Q: What does optB88-vdW//rev-vdW-DF2 give for the reaction Al(C2H5)(acac)* → Al(acac)* + C2H5* on Al/Ru-terminated RuAl(110) (acac: acetylacetonate) (remark: the same calculation in rev-vdW-DF2 missed its lab check)?
A: The ETS − EIS, with the adsorbed reactant as initial state is 0.40 eV.

Q: What does HSE06 + one-dimensional multiphonon theory give for an Y vacancy in cubic Y₂O₃ [Ia3̄] (at the Y site with 6 O neighbors (average distance 2.28 Å), spin moment 0 μB in the -1 charge state and 1 μB in the -2 charge state, with the -1 charge state in a metastable structure) (remark: one charge is never the lowest (negative U); a lower electronic state was found; one charge would lose its carrier to a band; the host also self-traps holes; other routes probably dominate; such values missed their lab check badly, and real capture can be far faster)?
A: The direct multiphonon-emission cross section for valence-band hole capture at 300 K, q = -2 is 3e-17 cm², the direct multiphonon-emission cross section for valence-band hole capture at 150 K, q = -2 is 5.5e-20 cm², the direct multiphonon-emission cross section for valence-band hole capture at 450 K, q = -2 is 2.9e-16 cm², the nonradiative hole capture coefficient at 300 K, direct multiphonon emission, for a centre initially in charge state -2 is 2e-10 cm³/s and the activation energy of the hole capture cross section near 300 K for charge state -2 is 0.18 eV.

Task: estimate the r2SCAN result for diffusion of interstitial F in NiSi₂ [Fm3̄m] (at the top of the highest barrier on the 3D diffusion pathway, 2 Si and 1 Ni neighboring F).
Answer: q_Bader(F) -1.01 e and volume of the F atom's Bader basin 9.1 Å3

Task: estimate the r2SCAN on HSE06 geometries result for the Si-H pair (Si_{B}–Hᵢ) in cubic BN (charge +1, spin 1/2, about C3v symmetry, nucleus: N with 3 B at 1.57 Å and 1 Si at 1.70 Å, 3.32 Å from the atom with the most spin) (remark: this charge is never the stable one).
Answer: ¹⁴N quadrupole coupling constant e²qQ/h -0.67 MHz and atomic spin population (Voronoi partitioning) 0.005 electrons

Q: What does CCSD(T)//ωB97X-D3(BJ) give for electron attachment to isolated BCl₂(Me-amd) followed by cleavage to the BCl₂⁻ anion and neutral Me-amd (Me-amd: N,N'-dimethylacetamidinato) (remark: not checked against measurements)?
A: The Eth (thermochemical, 0 K) is 3.92 eV.

Task: estimate the RPBE//rev-vdW-DF2 result for CH₃CH₂I* → C₂H₅* + I* on acac-precovered Ir(111) (3.1 acac/nm²) (1.61 nm² cell, acac: acetylacetonate) (remark: the layer has a lower arrangement that the search missed; the layer rearranges into a higher form than its reference, and a lower one may exist; the search may have missed a lower arrangement of the layer; further bonds break past the saddle; the reactant is unbound in this method, so this means little).
Answer: ETS − EIS, with the adsorbed reactant as initial state 2.69 eV

Task: estimate the binary-encounter-Bethe (BEB) theory on Hartree-Fock orbitals with an ωB97M-V threshold result for gaseous S(NEtMe)2 (name: bis(ethylmethylamido)sulfur) (remark: not checked against measurements).
Answer: total ionization cross section at an incident electron energy of 70 eV 23.8 Å², total ionization cross section at an incident electron energy of 100 eV 23.2 Å², total ionization cross section at an incident electron energy of 200 eV 18.4 Å², total ionization cross section at an incident electron energy of 500 eV 10.8 Å² and total ionization cross section at an incident electron energy of 1000 eV 6.52 Å²

Q: What does HSE06-D3(BJ)//r2SCAN+rVV10 give for the ligand transfer O* + BF3 → O-BF2* + F*, which hands F to a top Al atom (originally bonded to 3 O) on unmodified α-Al₂O₃(0001) surface (1.37 nm² supercell) (remark: not checked against measurements; other bonds change too)?
A: The energy change from the separated reactants to the product is -2.36 eV.

Q: What does PBE0-D3(BJ)//ωB97X-D3(BJ) give for gaseous Ir(C2H5)Cl3I (remark: strong spin-orbit coupling is left out)?
A: The singlet–triplet gap (ET − ES) is 11.5 kJ mol⁻¹.

Q: What does rev-vdW-DF2//r2SCAN+rVV10 give for SiMe3(NMe2) adsorbed on bare diamond(100), with symmetric dimers (2×1) (coverage 0.99 per nm², reacted: split into SiC4H12N (on C) and CH3 (on C), 1 Si-C bond opened) (remark: the same calculation in r2SCAN+rVV10 missed its lab check; other products may be lower)?
A: The E_ads for reactive adsorption from the gas phase (negative if exothermic) is -3.43 eV.

Q: What does optB86b-vdW on r2SCAN geometries give for a Ga interstitial defect in TaB₂ [P6/mmm] (remark: not checked against measurements; it pushes an atom of B off its site)?
A: The dissolution energy of Ga, referenced to bulk Ga is 8.37 eV.

Task: estimate the LAK with a full core hole on r2SCAN geometries result for an O atom (of a hydroxyl; neighbours In at 2.15 Å (which has 6 O), In at 2.24 Å (6 O), In at 2.39 Å (5 O); H at 0.981 Å; 0.98 Å from the defect) at interstitial H (charge +1; as a hydroxyl; nearest metals Ga at 2.6 Å, In at 2.6 Å, Ga at 2.7 Å, In at 2.8 Å and In at 3.0 Å) in amorphous In-Ga-Zn oxide (In:Ga:Zn = 2:3:1) (1 eV broadening, energy scale calibrated to ZnO's measured peak) (remark: such values missed their lab check; a learned potential made the glass).
Answer: O K-edge onset energy (σ = 0.25 Mb) 533.49 eV, centre of gravity of the oxygen K-edge X-ray absorption spectrum over 528–548 eV 539.31 eV, position of the 1st of 2 absorption peaks at the O K edge 538.2 eV and O K-edge photoabsorption peak location (no. 2 of 2) 543.9 eV

Task: estimate the r2SCAN-D4//ωB97X-D3(BJ) result for the gas-phase ligand exchange Rh(EtCp)(chd) + AlH3 → RhH(chd) + AlH2(EtCp) (chd: 1,3-cyclohexadiene) (remark: not checked against measurements).
Answer: H(products) − H(reactants) at 298 K 148.7 kJ mol⁻¹

Task: estimate the HISS result for Cd incorporated on the Sn sublattice in rutile SnO₂ (total magnetic moment 2 μB for q = 0 and 1 μB for q = -1).
Answer: total mass-weighted distortion ΔQ (0/-1) 6.64 amu^½ Å and ΔR_max between charge states 0 and -1 0.42 Å

Q: What does rev-vdW-DF2 give for CNH₂(ads) → NH₂(ads) + C(ads) on mixed-terminated (Co/Si) CoSi₂(110)?
A: The length of the breaking C-N bond in the transition state is 1.91 Å, the TS imaginary mode frequency with a frozen slab (absolute value) is 346 cm⁻¹, the transition-state net Bader charge of the adsorbate is -2.04 e and the ΔE_ZPE‡ for the forward reaction is -0.07 eV.

Q: What does PBEsol give for the band of the umbrella of CH3 bonded to C (mixed with the wag of CH2 bonded to C and O; 2 modes per cell) at the reacting site after the step O-H* + SiMe3(OEt) → O-SiMe2(OEt)* + CH4 on α-cristobalite SiO₂(101) with a single-silanol density of 4.9 nm⁻² (1.6 nm² surface cell) (remark: not checked against measurements; the product may have lower forms)?
A: The IR intensity per cell from the dynamic dipole normal to the surface is 1.0 km/mol.

Task: estimate the HSE06 result for self-trapped holes (a peroxide at charge +2) in amorphous In-Zn oxide (In:Zn = 5:1) (EF at the CBM, relative to the defect-free film) (remark: a learned potential made the glass; not checked against measurements, and a related check on crystals missed).
Answer: SD over sites of ΔHf at EF = EV, q = +2 0.53 eV

Q: What does r2SCAN give for Br-doped ZnTe (F-43m, 2.8×10²⁰ cm⁻³, 1.56% of Te sites substituted) (periodic dopant array, charge state q = 0, cell fixed to the undoped r2SCAN+rVV10 lattice, no SOC) (remark: the same calculation in HSE06 missed its lab check; the sampled k-points may miss some valleys)?
A: The upward shift of the absorption onset energy (pristine host, same electron density, uniform neutralising background) is 0.530 eV, the optical mass m_opt with the donors replaced by host atoms and jellium at the same free-electron count is 0.231 m₀ and the unscreened plasma energy ħω_p of the undoped host at the same electron density in jellium is 1.29 eV.

Q: What does LC-ωPBE-D3(BJ)/SMD//B3LYP-D4 give for the oxidation of the silicon model compound SiH(SiH₃)₂–H at the Si–H bond with HO₂⁻ in water (extra explicit H2O: 4, etchant: 1 mol/L, reaction type: multistep oxidation) (remark: this method missed its lab check; the change with temperature is unreliable)?
A: The lg(k/s⁻¹) per bond from Eyring theory at 80 °C and c(etchant) = 1 mol/L is -4.1.

Q: What does PBEsol on r2SCAN geometries give for Co on C's site in ZrC [Fm-3m] (rich limits set by the pure elements or spontaneous vacancies, ignoring other compounds) (remark: not checked against measurements)?
A: The defect formation energy of dissolved Co, Zr-rich chemical potentials, bulk Co reference is 3.51 eV and the defect formation energy of dissolved Co, C-rich chemical potentials, bulk Co reference is 4.48 eV.

Q: What does HSE06 on r2SCAN geometries give for a recoiling O atom in HfO2 (monoclinic baddeleyite structure, axes a < b < c, β = 99°, bonded to 4 Hf, 192-atom cell at 0 K, kicked along [1 0.58 -0.25], 31° from pointing at a bonded neighbour, on a line that passes 1.0 Å from the O atom 2.8 Å ahead, one trajectory after a recoil of 35.7 eV) (remark: not checked against measurements)?
A: The maximum potential energy along the trajectory relative to the perfect crystal is 26.30 eV.

Task: estimate the HISS result for Cu incorporated on the Ti sublattice in rutile (TiO₂) (total magnetic moment 1 μB for q = -2 and 0 μB for q = -3) (remark: depends on the cell's size; such values missed their lab check).
Answer: energy released on relaxing charge state -2 from the equilibrium geometry of charge state -3 to its own 0.86 eV, electron–phonon coupling strength (Huang–Rhys factor) in charge state -2, from the geometry of charge state -3 17, effective phonon frequency ħΩ for charge state -2 in the -2/-3 configuration coordinate diagram 42 meV, energy released on relaxing charge state -3 from the equilibrium geometry of charge state -2 to its own 0.83 eV, electron–phonon coupling strength (Huang–Rhys factor) in charge state -3, from the geometry of charge state -2 19 and effective phonon frequency ħΩ for charge state -3 in the -2/-3 configuration coordinate diagram 36 meV

Q: What does r2SCAN give for cleavage along the (110) plane of GaNi [Pm3̄m] (nickel and gallium in the top layer of each fracture surface, split between planes spaced 2.03 Å apart) (remark: not checked against measurements)?
A: The relaxed cleavage energy (sum over both faces, 1×1 cell) is 2.42 J/m^2, the unrelaxed cleavage energy (total for both faces) is 2.70 J/m^2, the ideal cleavage strength (rigid separation) is 20.6 GPa, the opening δ at σ_max is 0.45 Å and the rigid separation energy per cut bond is 0.25 eV.

Task: estimate the r2SCAN result for a regular Si–O bond in the interfacial region of SiO₂ on 4H-SiC(112̄0) (0.2 Å into the 4H-SiC from interface 1, total charge 0, reaction: Si-O + H2O → Si-OH + H-O) (remark: one path at one site in one model; may include a change elsewhere in the stack; not checked against measurements).
Answer: ΔEIS vs. neutral site + H₂O(g) -0.33 eV and apparent activation energy relative to the separated neutral site and gas-phase H₂O 3.15 eV